| Formula | Symmetry | System | expt. | Functional | Remark | Result |
|---|---|---|---|---|---|---|
| Al4 Eu1 Rh1 Si2 | P4/mmm, No. 123 | - | - | HSE06 | - | density of states within about 0.4 eV of the Fermi level 0.196 states/eV per atom; spin polarisation near the Fermi level 5.82 %; largest spin moment on one atom 6.918 μB |
| Bi1 Ga2 In1 Sb2 Te9 | Cm, No. 8 | - | - | r2SCAN+rVV10 | doubtful: the average over energy may be far from the value at the Fermi level itself, and can even change the other way | density of states within about 0.4 eV of the Fermi level 0.294 states/eV per atom |
| (1 1 0) Ba1 In1 Sr1 surface | F-43m, No. 216 | 8.6 Å film | - | HSE03 | doubtful: it includes the strain energy of another functional's geometry | surface energy 0.41 J/m² |
| C1 Hf3 N4 Zr2 | R3m, No. 160 | neutral nitrogen-site vacancy (V_N) (site 2 of 4), 30-atom cell, from the pure elements | - | PBEsol | - | defect formation energy 3.26 eV |
| CaAg2S2 | P-3m1 | (11-20) surface, 6.2 Å film | - | TM | doubtful: it includes the strain energy of another functional's geometry | surface energy 0.79 J/m² |
| Au3 Sb1 Sn2 | - | slab model of the (110) surface, about 13 Å thick (on the ordered crystal's own axes), with Si for the outermost Sn | - | PBEsol | - | mean distance to the nearest neighbour 2.577 Å; height between the outermost atoms 11.03 Å; distance from a replaced site to the nearest atom of the rest of the film 2.415 Å |
| Ni12 P5 | P-1, No. 2 | neutral nickel antisite on the phosphorus site (Ni_P) (10-fold site), 34-atom cell, P-rich | - | PBEsol | - | defect formation energy 3.24 eV |
| (1 1 0) Ag1 Hf1 Zr4 surface | P4/mmm, No. 123 | 6.6 Å film | - | r2SCAN | - | work function 3.79 eV |
| (1 0 1) Al4 Cu1 Ti5 surface | P4/mmm, No. 123 | 8.3 Å film | - | PBEsol | - | surface energy 2.25 J/m² |
| PbTiO3 | C2/m | (010) surface, 7.6 Å film | - | r2SCAN+rVV10 | - | electron affinity 2.54 eV |
| In1 Na2 S4 Tl1 | P2/m, No. 10 | neutral thallium-site vacancy (V_Tl), 32-atom cell, from the pure elements | - | HSE06 | doubtful: it includes the strain energy of another functional's geometry | defect formation energy 5.11 eV |
| As1 In3 P2 | P-4m2, No. 115 | tin atom occupying an indium lattice site (Sn_In) (site 2 of 3), 1 in 24 | - | r2SCAN+rVV10 | - | substitution energy 1.27 eV |
| (11-20) As1 Be1 Li1 surface | P63mc, No. 186 | 5.8 Å film | - | HSE06 | - | ionization potential 4.86 eV |
| (1 1 0) wolframite-type ScTaO4 surface | - | 3.7 Å film | - | HSE06 | - | theoretical band gap 5.33 eV |
| La1 Pd6 Sc1 | P4/mmm, No. 123 | indium atom occupying a palladium lattice site (In_Pd) (next to 8 Pd and 4 Sc), 1 in 24 | - | optB88-vdW | - | density of states within about 0.4 eV of the Fermi level 0.230 states/eV per atom |
| B2 C2 Hf1 Sr1 | P-3m1, No. 164 | - | - | WC | - | density of states within about 0.4 eV of the Fermi level 0.183 states/eV per atom |
| ZnTeMoO6 | P21212 | sheet, 2 layers | - | r2SCAN+D3(BJ) | - | ionization potential 8.14 eV |
| Ba2AuCu | Amm2 | (110) surface, 9.7 Å film | - | HSE06 | - | density of states within about 0.2 eV of the Fermi level 0.627 states/eV per atom |
| Cs2 K1 Rb1 Se2 Te4 | Cm, No. 8 | - | - | optPBE-vdW | - | volume 42.0 Å³ per atom |
| Mo1 Sn1 Te4 | P-6m2, No. 187 | neutral tin antisite on the tellurium site (Sn_Te) (next to 3 Sn), 24-atom cell | - | HSE12s | doubtful | density of states within about 0.4 eV of the Fermi level 0.258 states/eV per atom |
| Ti2TaAl9 | C2/m | - | - | optB88-vdW | - | density of states within about 0.4 eV of the Fermi level 0.356 states/eV per atom |
| HfFePtAl | F-43m | - | - | v2-sregTM | - | density of states within about 0.4 eV of the Fermi level 0.449 states/eV per atom; spin polarisation near the Fermi level 48.76 %; largest spin moment on one atom 1.185 μB |
| bcc Ta | - | - | bulk modulus = 196.1 GPa (300 K, Rydberg-Vinet fit, updated ruby pressure scale, diamond anvil cell XRD) | vdW-DF3-opt2 | - | bulk modulus 200 GPa |
| Nb5 Te1 | C2/m, No. 12 | selenium atom occupying a tellurium lattice site (Se_Te), 1 in 4 | - | optB88-vdW | doubtful: it includes the strain energy of another functional's geometry | substitution energy -0.45 eV |
| Cu1 In1 Sc1 | P31m, No. 157 | neutral copper-site vacancy (V_Cu) (next to 6 In and 3 Sc), 27-atom cell, from the pure elements | - | r2SCAN | - | defect formation energy 0.35 eV |
| (1 0 0) Ag1 Ba1 Bi1 surface | P4/nmm, No. 129 | 7.5 Å film | - | PBEsol | - | ionization potential 3.35 eV |
| H2 Se1 Zr1 | R3m, No. 160 | - | - | HSE06 | - | theoretical band gap 0.89 eV |
| In5AlP6 | Pmm2 | neutral Al-on-P antisite (site 3 of 4), 24-atom cell | - | HSE06 | doubtful: the moment doesn't fit the electron count, so bands are partly filled on this k-mesh | theoretical widest gap near the Fermi level 0.323 eV; theoretical gap between filled and empty levels 0.000 eV; net spin moment of the cell 0.500 μB; largest spin moment on one atom 0.087 μB |
| (1 0 1) Al1 Ir4 surface | I4/m, No. 87 | 9.7 Å film | - | r2SCAN+SOC | - | work function 4.92 eV |
| Ni5 V1 | C2/m, No. 12 | - | - | SevenNet-0 (machine-learned potential) | - | shear modulus (Hill average) 58.69 GPa; Young's modulus (Hill average) 159.1 GPa; Poisson's ratio (Hill average) 0.356; longitudinal speed of sound in a polycrystal 5.483 km/s; transverse speed of sound in a polycrystal 2.595 km/s; elastic Debye temperature 391.6 K |
| C2 Hf2 N3 Zr3 | R3m, No. 160 | boron atom occupying a carbon lattice site (B_C) (next to 3 Hf and 3 Zr), 1 in 8 | - | r2SCAN | - | density of states within about 0.4 eV of the Fermi level 0.219 states/eV per atom |
| Cr1 Os2 S8 W5 | P1, No. 1 | - | - | r2SCAN | - | density 10.59 g/cm³; mean distance to the nearest neighbour 2.342 Å; lattice constant a 6.308 Å; lattice constant b 6.382 Å; lattice constant c 6.437 Å; mean distance from W to its 5 nearest neighbours 2.477 Å |